amorphous Ga2O3, O atom (bonded to 4 Ga; 2.48 Å from the defect) at an O vacancy (charge 0; the missing O was bonded to 3 Ga; nearest metals Ga at 1.6 Å, Ga at 1.7 Å, Ga at 1.8 Å, Ga at 3.2 Å and Ga at 3.4 Å) by r2SCAN (remark: such values missed their lab check; a learned potential made the glass) → quadrupole coupling C_Q of ¹⁷O -1.81 MHz, field-gradient asymmetry η 0.74
amorphous mixed oxide of indium, gallium and zinc in the atomic proportions 1:2:1, O atom (bonded to 2 In and 2 Ga; 3.54 Å from the defect) at an O vacancy holding two H (charge +2; as one H on metal and a hydroxyl; the missing O was bonded to 2 In, 1 Ga and 1 Zn; nearest metals Zn at 2.0 Å, In at 2.2 Å, In at 2.3 Å, Ga at 2.5 Å and In at 3.4 Å) by r2SCAN (remark: such values missed their lab check; a learned potential made the glass) → quadrupole coupling C_Q of ¹⁷O 2.15 MHz, field-gradient asymmetry η 0.86
a-InGaO (In:Ga = 1:1), O atom (bonded to 2 In and 1 Ga at 1.84 to 2.14 Å), non-defective cell, melt-quench realization 7 by r2SCAN with semicore states (remark: such values missed their lab check; a learned potential made the glass) → quadrupole coupling C_Q of ¹⁷O 5.28 MHz
a-InGaO (In:Ga = 1:2), O atom (bonded to 1 In and 3 Ga; 3.41 Å from the defect) at interstitial H (charge +1; as a hydroxyl; nearest metals Ga at 2.4 Å, Ga at 2.4 Å, Ga at 3.0 Å, Ga at 3.1 Å and In at 3.4 Å) by r2SCAN (remark: such values missed their lab check; a learned potential made the glass) → quadrupole coupling C_Q of ¹⁷O 3.96 MHz, field-gradient asymmetry η 0.61
amorphous In-Ga-Zn oxide (In:Ga:Zn = 10:1:1), O atom (bonded to 3 In and 1 Zn at 1.99 to 2.29 Å), defect-free, quenched sample 6 by r2SCAN with semicore states (remark: such values missed their lab check; a learned potential made the glass) → quadrupole coupling C_Q of ¹⁷O 2.06 MHz
amorphous mixed oxide of indium, gallium and zinc in the atomic proportions 2:3:1, O atom (bonded to 2 In and 1 Ga at 1.84 to 2.12 Å), non-defective cell, melt-quench realization 8 by r2SCAN with semicore states (remark: such values missed their lab check; a learned potential made the glass) → quadrupole coupling C_Q of ¹⁷O 5.07 MHz
a-GaZnO (Ga:Zn = 5:1), O atom (bonded to 2 Ga and 1 Zn at 1.85 to 2.02 Å), non-defective cell, melt-quench realization 8 by r2SCAN with semicore states (remark: such values missed their lab check; a learned potential made the glass) → quadrupole coupling C_Q of ¹⁷O 5.56 MHz
amorphous In-Ga-Zn oxide (In:Ga:Zn = 3:1:1), O atom (bonded to 3 In; to 3 In and 1 Ga without the defect; 2.77 Å from the defect) at an O vacancy holding one H (charge +1; as H on metal; the missing O was bonded to 4 In; nearest metals In at 2.1 Å, In at 2.2 Å, In at 2.6 Å, In at 2.6 Å and In at 3.7 Å) by r2SCAN (remark: such values missed their lab check; a learned potential made the glass) → quadrupole coupling C_Q of ¹⁷O 4.37 MHz, field-gradient asymmetry η 0.59
a-GaZnO (Ga:Zn = 2:1), O atom (bonded to 2 Ga and 1 Zn; 3.12 Å from the defect) at an O vacancy with one H 2.8 Å away (charge -1; as H on metal; the missing O was bonded to 2 Ga and 1 Zn; the metals nearest to the vacant site are Ga at 1.5 Å, Ga at 1.5 Å, Zn at 2.6 Å, Ga at 3.5 Å and Zn at 3.5 Å) by LAK on r2SCAN geometries (remark: such values missed their lab check; a learned potential made the glass; metals trap two of the electrons) → quadrupole coupling C_Q of ¹⁷O 6.34 MHz
a-InGaO (In:Ga = 2:1), O atom (bonded to 3 In and 1 Ga; 3.46 Å from the defect) at interstitial H (charge +1; as a hydroxyl; nearest metals Ga at 2.4 Å, Ga at 2.4 Å, Ga at 2.4 Å, In at 2.8 Å and In at 2.9 Å) by HSE06 on r2SCAN geometries (remark: such values missed their lab check; a learned potential made the glass) → quadrupole coupling C_Q of ¹⁷O -2.51 MHz
a-InZnO (In:Zn = 1:2), O atom (neighbours Zn at 2.02 Å (which has 4 O), In at 2.12 Å (5 O), Zn at 2.16 Å (5 O), In at 2.19 Å (4 O); 2.85 Å from the defect) at an O vacancy (charge 0; the missing O was bonded to 2 In and 1 Zn; nearest metals Zn at 1.6 Å, In at 1.7 Å, In at 1.8 Å, In at 3.3 Å and Zn at 3.6 Å) by LAK on r2SCAN geometries (remark: such values missed their lab check; a learned potential made the glass) → quadrupole coupling C_Q of ¹⁷O 2.97 MHz, field-gradient asymmetry η 0.15
amorphous mixed oxide of indium, gallium and zinc in the atomic proportions 2:1:3, O atom (bonded to 1 In and 3 Zn; 3.40 Å from the defect) at interstitial H (charge -1; as H on metal; nearest metals Zn at 1.7 Å, Ga at 1.8 Å, In at 2.6 Å, Ga at 3.0 Å and Zn at 3.0 Å) by LAK on r2SCAN geometries (remark: such values missed their lab check; a learned potential made the glass; usually not the lowest form at this charge) → quadrupole coupling C_Q of ¹⁷O 2.01 MHz
amorphous mixed oxide of indium, gallium and zinc in the atomic proportions 2:1:1, O atom (bonded to 1 In, 1 Ga and 1 Zn; 3.23 Å from the defect) at interstitial H (charge -1; as H on metal; nearest metals In at 1.8 Å, In at 1.9 Å, Zn at 2.7 Å, Zn at 3.0 Å and In at 3.2 Å) by HSE06 on r2SCAN geometries (remark: such values missed their lab check; a learned potential made the glass; usually not the lowest form at this charge) → quadrupole coupling C_Q of ¹⁷O 2.02 MHz
amorphous In-Ga-Zn oxide (In:Ga:Zn = 1:1:4), O atom (bonded to 2 In and 2 Zn at 2.05 to 2.16 Å), defect-free, quenched sample 5 by r2SCAN with semicore states (remark: such values missed their lab check; a learned potential made the glass) → quadrupole coupling C_Q of ¹⁷O 2.71 MHz
a-GaZnO (Ga:Zn = 1:1), O atom (bonded to 1 Ga and 3 Zn; 2.93 Å from the defect) at an O vacancy holding one H (charge +1; as H on metal; the missing O was bonded to 1 Ga and 3 Zn; nearest metals Ga at 1.9 Å, Zn at 2.1 Å, Zn at 2.7 Å, Ga at 2.8 Å and Zn at 3.1 Å) by LAK on r2SCAN geometries (remark: such values missed their lab check; a learned potential made the glass) → quadrupole coupling C_Q of ¹⁷O 3.25 MHz
a-GaZnO (Ga:Zn = 1:5), O atom (bonded to 1 Ga and 2 Zn; 3.03 Å from the defect) at interstitial H (charge +1; as a hydroxyl; nearest metals Zn at 2.4 Å, Zn at 2.4 Å, Zn at 2.5 Å, Zn at 2.5 Å and Zn at 2.7 Å) by r2SCAN (remark: such values missed their lab check; a learned potential made the glass; the sign means little, as η is near 1) → quadrupole coupling C_Q of ¹⁷O -4.37 MHz, field-gradient asymmetry η 0.93
a-GaZnO (Ga:Zn = 1:2), O atom (bonded to 4 Zn; 3.93 Å from the defect) at interstitial H (charge -1; as H on metal; nearest metals Zn at 1.6 Å, Zn at 1.7 Å, Ga at 2.7 Å, Zn at 3.0 Å and Ga at 3.5 Å) by r2SCAN (remark: such values missed their lab check; a learned potential made the glass; usually not the lowest form at this charge; includes a lasting rearrangement of the glass) → quadrupole coupling C_Q of ¹⁷O 1.68 MHz, field-gradient asymmetry η 0.27
amorphous mixed oxide of indium, gallium and zinc in the atomic proportions 1:3:6, O atom (bonded to 2 In and 1 Zn; to 3 In and 1 Zn without the defect; 2.87 Å from the defect) at an O vacancy (charge +2; the missing O was bonded to 1 In and 3 Zn; nearest metals Zn at 2.0 Å, Zn at 2.0 Å, In at 2.4 Å, Zn at 2.5 Å and Zn at 2.9 Å) by r2SCAN (remark: such values missed their lab check; a learned potential made the glass) → quadrupole coupling C_Q of ¹⁷O 4.88 MHz, field-gradient asymmetry η 0.15
a-InZnO (In:Zn = 5:1), O atom (bonded to 3 In and 1 Zn; 3.69 Å from the defect) at an O vacancy (charge +2; the missing O was bonded to 4 In; nearest metals In at 2.4 Å, In at 2.4 Å, In at 2.5 Å, In at 2.6 Å and Zn at 3.7 Å) by r2SCAN (remark: such values missed their lab check; a learned potential made the glass) → quadrupole coupling C_Q of ¹⁷O 3.27 MHz, field-gradient asymmetry η 0.68
amorphous mixed oxide of indium, gallium and zinc in the atomic proportions 4:1:1, O atom (bonded to 3 In and 1 Zn; 2.80 Å from the defect) at interstitial H (charge -1; as a hydroxyl; nearest metals Zn at 2.4 Å, In at 2.5 Å, Zn at 2.7 Å, In at 2.8 Å and In at 3.0 Å) by HSE06 on r2SCAN geometries (remark: such values missed their lab check; a learned potential made the glass; it may ionize in a larger cell; metals trap two of the electrons, and in HSE06 such forms are almost never as stable as charge +1) → quadrupole coupling C_Q of ¹⁷O 3.84 MHz
amorphous In-Zn oxide (In:Zn = 1:3), O atom (bonded to 2 In and 2 Zn; 3.58 Å from the defect) at an O vacancy holding two H (charge +2; as one H on metal and a hydroxyl; the missing O was bonded to 3 In and 1 Zn; nearest metals Zn at 1.7 Å, In at 2.0 Å, In at 2.6 Å, In at 3.0 Å and In at 3.6 Å) by LAK on r2SCAN geometries (remark: such values missed their lab check; a learned potential made the glass) → quadrupole coupling C_Q of ¹⁷O -1.96 MHz
amorphous In-Ga oxide (In:Ga = 3:1), O atom (of a hydroxyl; neighbours Ga at 1.94 Å (which has 4 O), In at 2.29 Å (5 O), In at 2.35 Å (6 O); H at 0.978 Å; 0.98 Å from the defect) at interstitial H (charge +1; as a hydroxyl; nearest metals Ga at 2.4 Å, In at 2.6 Å, In at 2.7 Å, In at 3.4 Å and In at 3.6 Å) by r2SCAN (remark: such values missed their lab check; a learned potential made the glass) → quadrupole coupling C_Q of ¹⁷O -6.06 MHz, field-gradient asymmetry η 0.62
a-InGaO (In:Ga = 1:5), O atom (bonded to 3 Ga; 3.28 Å from the defect) at interstitial H (charge +1; as a hydroxyl; nearest metals Ga at 2.5 Å, Ga at 2.6 Å, In at 2.7 Å, Ga at 3.2 Å and Ga at 3.4 Å) by LAK on r2SCAN geometries (remark: such values missed their lab check; a learned potential made the glass; includes a lasting rearrangement of the glass) → quadrupole coupling C_Q of ¹⁷O 5.78 MHz
amorphous mixed oxide of indium, gallium and zinc in the atomic proportions 5:1:3, O atom (bonded to 2 In, 1 Ga and 1 Zn; 3.59 Å from the defect) at interstitial H (charge -1; as a hydroxyl; nearest metals Ga at 2.3 Å, Zn at 2.4 Å, In at 2.7 Å, Zn at 2.8 Å and In at 2.9 Å) by r2SCAN (remark: such values missed their lab check; a learned potential made the glass; it may ionize in a larger cell; metals trap two of the electrons, and in HSE06 such forms are almost never as stable as charge +1; includes a lasting rearrangement of the glass) → quadrupole coupling C_Q of ¹⁷O 2.39 MHz, field-gradient asymmetry η 0.63